Calculated properties

rev-vdW-DF2 + harmonic transition-state theory gives inward diffusion of C at the Ru(10-11) surface (1.5 C atoms/nm², from its most stable site on the surface to that up to 2.15 Å deep) (remark: this method missed its lab check) a log₁₀ rate constant (s⁻¹) at 200 °C of -4.9, a log₁₀ rate constant (s⁻¹) at 300 °C of -1.7 and a log₁₀ rate constant (s⁻¹) at 400 °C of 0.5.

transition-state theory on rev-vdW-DF2//r²SCAN+rVV10 predicts that the etch step *Ta + *Br → TaBr(g) (the Ta is an adatom, and takes Br from the terrace) on Ta(110) with 0.8×10¹⁴ Br/cm² on its terrace (periodic surface cell, 1.23 nm² in area) (remark: not checked against measurements; a higher saddle may lie on the way; its electronic state is in doubt; the products lie above the transition state) has a log10 of the rate constant of the barrier-crossing step at 25 °C, with k in s⁻¹ of 6.0, a log10 of the rate constant of the barrier-crossing step at 250 °C, with k in s⁻¹ of 8.8 and a log10 of the rate constant of the barrier-crossing step at 600 °C, with k in s⁻¹ of 10.3.

transition-state theory on r²SCAN+rVV10 predicts that the etch step (*Ge)2(*GeH)Ge(SH) + HF(g) + HF(g) → (*Ge)2(*GeH)GeF + HF(g) + H2S(g) (HF replacing SH, with a second HF as the proton's relay) on germanium (100)-(2×1) whose dimers each hold one SH and one hydrogen, with all SH on the same side of the row (one Ge atom whose starting neighbours are S at 2.26, Ge at 2.45, Ge at 2.46 and Ge at 2.50 Å, A = 1.28 nm²) (remark: this method missed its lab check on barriers; the products lie above the transition state) has a log10(k/s⁻¹) from the adsorbed state at 25 °C of -2.9, a log10(k/s⁻¹) from the adsorbed state at 250 °C of 3.5 and a log10(k/s⁻¹) from the adsorbed state at 600 °C of 6.9.

rev-vdW-DF2//r²SCAN+rVV10 predicts that the reaction OH(surface) + HF(g) → F(surface) + H2O(g) on α-quartz SiO2(10-10) with 7.6 vicinal silanols per nm², after replacing 5.3 OH per nm² by F (1.31 nm² cell) (remark: not checked against measurements) has a cumulative average reaction energy up to this coverage, starting from zero of -0.18 eV and an incremental reaction energy, averaged from 2.3 per nm² up to this coverage of -0.20 eV.

r²SCAN+rVV10 on r²SCAN geometries predicts that an extra Rh atom in amorphous sp²-bonded BN (cell average, taking the minimum-energy configuration from each cell) (remark: not checked against measurements; the glass is a bond-switching model; the guest binds to a flaw of the glass in some cells) has a transition level ε(+/0) measured from the VBM of 0.71 eV and a transition level ε(0/-) measured from the VBM of 1.45 eV.

TASK on r²SCAN geometries gives nitrogen-doped InSb (F-43m) with a dopant concentration of 2.3×10²⁰ atoms/cm³ (1.56% of the antimony replaced) (periodic dopant array, charge state q = 0, cell fixed to the undoped r2SCAN+rVV10 lattice, no SOC) (remark: not checked against measurements) a ΔE of the lowest split CBM level (doped minus undoped) of -0.423 eV, a spectral weight of the lowest sublevel of the split CBM of 59 %, a dopant-induced shift of the second-lowest CBM sublevel of 0.415 eV and a spectral weight of the second-lowest CBM-derived level of 37 %.

r²SCAN+rVV10 predicts that one Ar atom in Na2Si2O5 glass (at one cell's bottleneck, in a ring of 3 Na, 3 Si and 6 O atoms, centred 1.04 Å from the nearest atom of the undisturbed glass, closest contact Ar to Na 2.58 Å, at the transition state) (remark: a learned potential made the glass; bonds of the glass change) has a rigid-host harmonic ω_max of the guest of 220 cm⁻¹ and an ω_harm of the guest (2nd highest mode, fixed host) of 180 cm⁻¹.

DD-PBE0 on HSE06 geometries predicts that Be on Si's site in 3C-SiC (F-43m) (3C polytype, charge 0, spin 1, about C2v symmetry, nucleus: Si with 4 C at 1.87 to 1.90 Å, 1.87 Å from the atom with the most spin, mean of 2 alike) (remark: the isotropic part lacks core polarization) has a ²⁹Si isotropic hyperfine coupling constant of 9.81 MHz and an anisotropic ²⁹Si hyperfine constant b (A∥ = a + 2b) of -0.80 MHz.

hybrid DFT (HSE06) gives Mg on Si's site next to Si on N's site in beta-Si3N4 (P63/m) (in its lowest form at each charge) (remark: not checked against measurements) a relaxation volume in charge state +3 with the Fermi level at the valence band maximum of 1.1 Å^3, a relaxation volume (charge state +3, electron reservoir at the CBM) of 7.7 Å^3, a rate of change of the formation energy with equibiaxial tensile strain in (001), charge +3, Fermi level at the top of the valence band of -221 meV/%, a lowest slope of formation energy vs. tensile strain among defect orientations, uniaxial stress along [100], charge +3, Fermi level at the valence band maximum of -132 meV/% and a max. dE_f/dε over orientations (uniaxial stress ∥ [100], tensile ε > 0, q = +3, E_F = E_VBM) of 40 meV/%.

DFT (r2SCAN) predicts that an H atom (of a hydroxyl; nearest O at 0.991 and 1.64 Å; its O has Ga at 1.88 Å (which has 5 O), In at 2.16 Å (6 O), In at 2.63 Å (6 O)) at interstitial H (charge -1; as a hydroxyl; nearest metals Ga at 2.3 Å, Ga at 2.4 Å, In at 2.8 Å, In at 3.0 Å and In at 3.1 Å) in amorphous In-Ga oxide (In:Ga = 3:1) (remark: such values missed their lab check, which had only other elements; a learned potential made the glass; it may ionize in a larger cell; metals trap two of the electrons, and in HSE06 such forms are almost never as stable as charge +1) has a ²H NMR quadrupolar coupling parameter C_Q of 0.208 MHz and an EFG tensor asymmetry of 0.09.

DFT (r2SCAN) gives an O atom (bonded to 2 In and 1 Zn; 3.76 Å from the defect) at an O vacancy (charge 0; the missing O was bonded to 3 In and 1 Zn; nearest metals Zn at 1.6 Å, In at 2.1 Å, In at 2.3 Å, In at 2.8 Å and In at 2.9 Å) in amorphous InGaZnO_x (In/Ga/Zn molar ratio 5/1/6) (remark: not checked against measurements; a learned potential made the glass; with the core hole its sign may differ) an O 1s binding energy shift without final-state effects, relative to the O average in the defect-free film of -0.42 eV and an initial-state O 1s core-level shift (CLS) from the same atom's binding energy in the pristine structure of -0.02 eV.

DFT (r2SCAN) predicts that Ag on Cd's site next to P on Te's site in zinc-blende CdTe (F-43m) (charge +2, Cs symmetry, local vibrational mode: the 4th highest of 4) (remark: the structure may be metastable in r2SCAN) has a fractional contribution to the mode kinetic energy from a Te atom in the neighbourhood of the defect of 0.52, a mode kinetic energy fraction on Ag at 2.33 Å from the defect's P of 0.32 and a fraction of the mode's kinetic energy localized on the defect's P atom of 0.13.